DFT results

Compound & Symmetry & Case & Method & Mean outward shift of the defect site's first shell of neighbours [Å] & Largest shift of a host atom [Å] \\
\hline
BiLiCl$_{2}$Br$_{2}$ & Cmmm & neutral lithium vacancy defect, 24 atoms per supercell & PBE+D3(BJ) & 0.095 & 0.165 \\
ordered W$_{0.25}$Mo$_{0.75}$STe & Pm & neutral sulfur vacancy defect (site 1 of 4), 24 atoms per supercell & rev-vdW-DF2 & -0.056 & 0.130 \\
In$_{4}$BAs$_{2}$Sb$_{3}$ & Cm & neutral indium antisite on the arsenic site (site 2 of 2), 30 atoms per supercell & DFT-PBEsol & 0.080 & 0.086 \\
TiCo$_{4}$Al intermetallic & F$\bar{4}$3m & neutral cobalt antisite on the aluminum site, 24 atoms per supercell & DFT (r2SCAN) & -0.024 & 0.097 \\